{"compound": "NaMgF3", "space_group": "Cmcm", "method": "HSE06 hybrid DFT", "calculated E_g^dir [eV]": 9.25}
{"compound": "copper molybdenum oxide Cu3MoO6", "space_group": "No. 1", "method": "HSE06 hybrid DFT", "calculated E_g^dir [eV]": 2.89}
{"compound": "Mn2FeSbO6", "space_group": "R3", "method": "DFT (PBE)", "calculated E_g^dir [eV]": 0.20}
{"compound": "K3NCl6", "space_group": "P3", "method": "HSE06 hybrid DFT", "calculated E_g^dir [eV]": 3.83}
{"compound": "half-Heusler NaMgP", "method": "HSE06 hybrid DFT", "calculated E_g^dir [eV]": 2.33}
{"compound": "barium strontium chloride BaSr2Cl6", "space_group": "No. 71", "method": "HSE06 hybrid DFT", "calculated E_g^dir [eV]": 6.77}
{"compound": "lanthanum tin telluride La2SnTe3", "space_group": "No. 137", "method": "HSE06 hybrid DFT", "calculated E_g^dir [eV]": 0.59}
{"compound": "RuP4 (ruthenium tetraphosphide)", "space_group": "No. 15", "measured": "RuP4 (r, CdP4 type, P21/c): band gap 0.38 eV (powder, 300 to 500 K, thermal gap, twice the resistivity activation energy, resistivity vs temperature)", "method": "HSE06 hybrid DFT", "calculated E_g^dir [eV]": 1.67}
{"compound": "bismuth scandium telluride BiSc3Te3", "space_group": "No. 11", "method": "HSE06 hybrid DFT", "calculated E_g^dir [eV]": 0.17}
{"compound": "cobalt manganese oxide Co3Mn4O8", "space_group": "No. 166", "method": "r2SCAN+U", "calculated E_g^dir [eV]": 1.61}
{"compound": "Bi(N3)3", "space_group": "P-1", "method": "r2SCAN+rVV10", "calculated E_g^dir [eV]": 2.51}
{"compound": "Cs2Ti2O5 (cesium dititanate)", "space_group": "No. 12", "method": "HSE06 hybrid DFT", "calculated E_g^dir [eV]": 5.18}